Calculated properties

According to PET-OMat-S (machine-learned potential), Mn<sub>3</sub>Fe<sub>13</sub> (P4/mmm) (remark: without LO-TO splitting) has a highest optical phonon frequency at Γ of 319 1/cm.